a collision-limit estimate on ωB97M-V//PBE0-D3(BJ) run on gas-phase reaction [W(OEt)5]2 → 2 W(OEt)5 (remark: not checked against measurements; a ground state's spin is unsure) finished: upper limit of log10 k∞ (k∞ in s⁻¹) at 200 °C = 3.5, upper limit of log10 k∞ (k∞ in s⁻¹) at 300 °C = 6.6, upper limit of log10 k∞ (k∞ in s⁻¹) at 400 °C = 8.8
a collision-limit estimate on PBE0-D3(BJ) run on gas-phase reaction MoF6 → MoF5 + F (remark: not checked against measurements) finished: upper limit of log10 k∞ (k∞ in s⁻¹) at 200 °C = -19.9, upper limit of log10 k∞ (k∞ in s⁻¹) at 300 °C = -13.2, upper limit of log10 k∞ (k∞ in s⁻¹) at 400 °C = -8.5
a collision-limit estimate on CCSD(T)//PBE0-D3(BJ) run on gas-phase reaction AuCl(CO) → AuCl + CO (remark: not checked against measurements) finished: upper limit of log10 k∞ (k∞ in s⁻¹) at 200 °C = -5.5, upper limit of log10 k∞ (k∞ in s⁻¹) at 300 °C = -1.5, upper limit of log10 k∞ (k∞ in s⁻¹) at 400 °C = 1.4
a collision-limit estimate on CCSD(T)//PBE0-D3(BJ) run on the gas-phase reaction LaCp2(NEtMe) → LaCp2 + NEtMe (remark: not checked against measurements; a large T1 diagnostic) finished: upper limit of log10 k∞ (k∞ in s⁻¹) at 200 °C = -19.2, upper limit of log10 k∞ (k∞ in s⁻¹) at 300 °C = -12.5, upper limit of log10 k∞ (k∞ in s⁻¹) at 400 °C = -7.8
a collision-limit estimate on r²SCAN-D4//PBE0-D3(BJ) run on gas-phase reaction AuMe(SMe2) → AuMe + Me2S (remark: not checked against measurements) finished: upper limit of log10 k∞ (k∞ in s⁻¹) at 200 °C = 1.9, upper limit of log10 k∞ (k∞ in s⁻¹) at 300 °C = 4.6, upper limit of log10 k∞ (k∞ in s⁻¹) at 400 °C = 6.4
a collision-limit estimate on CCSD(T)//PBE0-D3(BJ) run on the gas-phase reaction SnI → Sn + I (remark: not checked against measurements; spin-orbit coupling is treated only roughly) finished: upper limit of log10 k∞ (k∞ in s⁻¹) at 200 °C = -13.5, upper limit of log10 k∞ (k∞ in s⁻¹) at 300 °C = -8.8, upper limit of log10 k∞ (k∞ in s⁻¹) at 400 °C = -5.4
a collision-limit estimate on PBE0-D3(BJ) run on gas-phase reaction CuCl(thf) → CuCl + THF, thf: tetrahydrofuran (remark: not checked against measurements) finished: upper limit of log10 k∞ (k∞ in s⁻¹) at 200 °C = 2.7, upper limit of log10 k∞ (k∞ in s⁻¹) at 300 °C = 5.2, upper limit of log10 k∞ (k∞ in s⁻¹) at 400 °C = 7.0
a collision-limit estimate on r²SCAN-D4//PBE0-D3(BJ) run on gas-phase reaction [Ca(acac)2]2 → 2 Ca(acac)2, acac: acetylacetonato (remark: not checked against measurements) finished: upper limit of log10 k∞ (k∞ in s⁻¹) at 200 °C = 0.7, upper limit of log10 k∞ (k∞ in s⁻¹) at 300 °C = 4.0, upper limit of log10 k∞ (k∞ in s⁻¹) at 400 °C = 6.2
a collision-limit estimate on PBE0-D3(BJ) run on the gas-phase reaction Ni(acnac)2 → Ni(acnac) + acnac, acnac: 4-methylamino-3-penten-2-onato (remark: not checked against measurements; a ground state's spin is unsure) finished: upper limit of log10 k∞ (k∞ in s⁻¹) at 200 °C = -18.9, upper limit of log10 k∞ (k∞ in s⁻¹) at 300 °C = -11.9, upper limit of log10 k∞ (k∞ in s⁻¹) at 400 °C = -7.1
a collision-limit estimate on r²SCAN-D4//PBE0-D3(BJ) run on gas-phase reaction GaMe2(Me-amd) → GaMe(Me-amd) + Me, Me-amd: N,N'-dimethylacetamidinato (remark: not checked against measurements) finished: upper limit of log10 k∞ (k∞ in s⁻¹) at 200 °C = -14.4, upper limit of log10 k∞ (k∞ in s⁻¹) at 300 °C = -8.6, upper limit of log10 k∞ (k∞ in s⁻¹) at 400 °C = -4.6
a collision-limit estimate on CCSD(T)//PBE0-D3(BJ) run on gas-phase reaction SiMe3(NEt2) → SiMe3 + NEt2 (remark: not checked against measurements) finished: upper limit of log10 k∞ (k∞ in s⁻¹) at 200 °C = -24.0, upper limit of log10 k∞ (k∞ in s⁻¹) at 300 °C = -16.4, upper limit of log10 k∞ (k∞ in s⁻¹) at 400 °C = -11.0
a collision-limit estimate on PBE0-D3(BJ) run on the gas-phase reaction Li(hfac) → Li + hfac, hfac: hexafluoroacetylacetonato (remark: not checked against measurements) finished: upper limit of log10 k∞ (k∞ in s⁻¹) at 200 °C = -39.5, upper limit of log10 k∞ (k∞ in s⁻¹) at 300 °C = -29.6, upper limit of log10 k∞ (k∞ in s⁻¹) at 400 °C = -22.6
a collision-limit estimate on r²SCAN-D4//PBE0-D3(BJ) run on gas-phase reaction Cu(acac)(OH2) → Cu(acac) + H2O, acac: acetylacetonato (remark: not checked against measurements) finished: upper limit of log10 k∞ (k∞ in s⁻¹) at 200 °C = 8.2, upper limit of log10 k∞ (k∞ in s⁻¹) at 300 °C = 9.6, upper limit of log10 k∞ (k∞ in s⁻¹) at 400 °C = 10.6
a collision-limit estimate on ωB97M-V//PBE0-D3(BJ) run on gas-phase reaction YCl3(py) → YCl3 + pyridine, py: pyridine (remark: not checked against measurements) finished: upper limit of log10 k∞ (k∞ in s⁻¹) at 200 °C = 0.4, upper limit of log10 k∞ (k∞ in s⁻¹) at 300 °C = 3.4, upper limit of log10 k∞ (k∞ in s⁻¹) at 400 °C = 5.6
a collision-limit estimate on ωB97M(2)//PBE0-D3(BJ) run on gas-phase reaction Ba(Me-amd)2 → Ba(Me-amd) + Me-amd, Me-amd: N,N'-dimethylacetamidinato (remark: not checked against measurements) finished: upper limit of log10 k∞ (k∞ in s⁻¹) at 200 °C = -21.8, upper limit of log10 k∞ (k∞ in s⁻¹) at 300 °C = -14.6, upper limit of log10 k∞ (k∞ in s⁻¹) at 400 °C = -9.5
a collision-limit estimate on ωB97M-V//PBE0-D3(BJ) run on gas-phase reaction [YF3]2 → 2 YF3 (remark: not checked against measurements) finished: upper limit of log10 k∞ (k∞ in s⁻¹) at 200 °C = -9.5, upper limit of log10 k∞ (k∞ in s⁻¹) at 300 °C = -4.6, upper limit of log10 k∞ (k∞ in s⁻¹) at 400 °C = -1.2
a collision-limit estimate on ωB97M-V//PBE0-D3(BJ) run on gas-phase reaction SnCl(NMe2)3 → Sn(NMe2)3 + Cl (remark: not checked against measurements) finished: upper limit of log10 k∞ (k∞ in s⁻¹) at 200 °C = -24.7, upper limit of log10 k∞ (k∞ in s⁻¹) at 300 °C = -17.4, upper limit of log10 k∞ (k∞ in s⁻¹) at 400 °C = -12.2
a collision-limit estimate on CCSD(T)//PBE0-D3(BJ) run on the gas-phase reaction Cu(hfac)(SMe2) → Cu(hfac) + Me2S, hfac: hexafluoroacetylacetonato (remark: not checked against measurements) finished: upper limit of log10 k∞ (k∞ in s⁻¹) at 200 °C = 1.9, upper limit of log10 k∞ (k∞ in s⁻¹) at 300 °C = 4.8, upper limit of log10 k∞ (k∞ in s⁻¹) at 400 °C = 6.7
a collision-limit estimate on PBE0-D3(BJ) run on gas-phase reaction CrF3 → CrF2 + F (remark: not checked against measurements) finished: upper limit of log10 k∞ (k∞ in s⁻¹) at 200 °C = -31.7, upper limit of log10 k∞ (k∞ in s⁻¹) at 300 °C = -23.2, upper limit of log10 k∞ (k∞ in s⁻¹) at 400 °C = -17.2
a collision-limit estimate on ωB97M(2)//PBE0-D3(BJ) run on gas-phase reaction SiCl2(NMe2)2 → SiCl2(NMe2) + NMe2 (remark: not checked against measurements) finished: upper limit of log10 k∞ (k∞ in s⁻¹) at 200 °C = -25.7, upper limit of log10 k∞ (k∞ in s⁻¹) at 300 °C = -17.7, upper limit of log10 k∞ (k∞ in s⁻¹) at 400 °C = -12.0
a collision-limit estimate on r²SCAN-D4//PBE0-D3(BJ) run on the gas-phase reaction TiCp2F2 → TiCp2F + F (remark: not checked against measurements) finished: upper limit of log10 k∞ (k∞ in s⁻¹) at 200 °C = -35.3, upper limit of log10 k∞ (k∞ in s⁻¹) at 300 °C = -26.0, upper limit of log10 k∞ (k∞ in s⁻¹) at 400 °C = -19.5
a collision-limit estimate on CCSD(T)//PBE0-D3(BJ) run on gas-phase reaction BiCl2(NiPr2) → BiCl2 + NiPr2 (remark: not checked against measurements) finished: upper limit of log10 k∞ (k∞ in s⁻¹) at 200 °C = -1.3, upper limit of log10 k∞ (k∞ in s⁻¹) at 300 °C = 2.4, upper limit of log10 k∞ (k∞ in s⁻¹) at 400 °C = 5.0
a collision-limit estimate on ωB97M-V//PBE0-D3(BJ) run on gas-phase reaction GaMe2Et → GaMe2 + Et (remark: not checked against measurements) finished: upper limit of log10 k∞ (k∞ in s⁻¹) at 200 °C = -13.3, upper limit of log10 k∞ (k∞ in s⁻¹) at 300 °C = -7.6, upper limit of log10 k∞ (k∞ in s⁻¹) at 400 °C = -3.6
a collision-limit estimate on ωB97M(2)//PBE0-D3(BJ) run on gas-phase reaction SnH3Br → SnH2Br + H (remark: not checked against measurements) finished: upper limit of log10 k∞ (k∞ in s⁻¹) at 200 °C = -17.2, upper limit of log10 k∞ (k∞ in s⁻¹) at 300 °C = -11.2, upper limit of log10 k∞ (k∞ in s⁻¹) at 400 °C = -7.0
a collision-limit estimate on r²SCAN-D4//PBE0-D3(BJ) run on the gas-phase reaction PCl2(NMe2) → PCl2 + NMe2 (remark: not checked against measurements) finished: upper limit of log10 k∞ (k∞ in s⁻¹) at 200 °C = -10.8, upper limit of log10 k∞ (k∞ in s⁻¹) at 300 °C = -5.6, upper limit of log10 k∞ (k∞ in s⁻¹) at 400 °C = -1.9
a collision-limit estimate on PBE0-D3(BJ) run on gas-phase reaction Cu(iPr-amd)2 → Cu(iPr-amd) + iPr-amd, iPr-amd: N,N'-diisopropylacetamidinato (remark: not checked against measurements) finished: upper limit of log10 k∞ (k∞ in s⁻¹) at 200 °C = -9.1, upper limit of log10 k∞ (k∞ in s⁻¹) at 300 °C = -3.8, upper limit of log10 k∞ (k∞ in s⁻¹) at 400 °C = 0.0
a collision-limit estimate on CCSD(T)//PBE0-D3(BJ) run on gas-phase reaction BiCl2(NCO) → BiCl2 + NCO (remark: not checked against measurements) finished: upper limit of log10 k∞ (k∞ in s⁻¹) at 200 °C = -13.3, upper limit of log10 k∞ (k∞ in s⁻¹) at 300 °C = -7.8, upper limit of log10 k∞ (k∞ in s⁻¹) at 400 °C = -3.9
a collision-limit estimate on CCSD(T)//PBE0-D3(BJ) run on gas-phase reaction VCl3(NHMe) → VCl3 + NHMe (remark: not checked against measurements; the program warned about an electronic state) finished: upper limit of log10 k∞ (k∞ in s⁻¹) at 200 °C = -15.6, upper limit of log10 k∞ (k∞ in s⁻¹) at 300 °C = -9.5, upper limit of log10 k∞ (k∞ in s⁻¹) at 400 °C = -5.3
a collision-limit estimate on PBE0-D3(BJ) run on gas-phase reaction RuCl2 → RuCl + Cl (remark: not checked against measurements; spin-orbit coupling is treated only roughly) finished: upper limit of log10 k∞ (k∞ in s⁻¹) at 200 °C = -27.9, upper limit of log10 k∞ (k∞ in s⁻¹) at 300 °C = -20.2, upper limit of log10 k∞ (k∞ in s⁻¹) at 400 °C = -14.7
a collision-limit estimate on r²SCAN-D4//PBE0-D3(BJ) run on gas-phase reaction [AlMe2(OAc)]2 → 2 AlMe2(OAc) (remark: not checked against measurements) finished: upper limit of log10 k∞ (k∞ in s⁻¹) at 200 °C = 5.5, upper limit of log10 k∞ (k∞ in s⁻¹) at 300 °C = 7.9, upper limit of log10 k∞ (k∞ in s⁻¹) at 400 °C = 9.6
a collision-limit estimate on r²SCAN-D4//PBE0-D3(BJ) run on gas-phase reaction Mn(CF3)(CO)5 → Mn(CO)5 + CF3 (remark: not checked against measurements) finished: upper limit of log10 k∞ (k∞ in s⁻¹) at 200 °C = -5.0, upper limit of log10 k∞ (k∞ in s⁻¹) at 300 °C = -0.9, upper limit of log10 k∞ (k∞ in s⁻¹) at 400 °C = 2.0
a collision-limit estimate on ωB97M(2)//PBE0-D3(BJ) run on gas-phase reaction Co(dmamp)3 → Co(dmamp)2 + dmamp, dmamp: 1-dimethylamino-2-methyl-2-propoxo (remark: not checked against measurements; a ground state's spin is unsure) finished: upper limit of log10 k∞ (k∞ in s⁻¹) at 200 °C = 7.2, upper limit of log10 k∞ (k∞ in s⁻¹) at 300 °C = 9.5, upper limit of log10 k∞ (k∞ in s⁻¹) at 400 °C = 11.1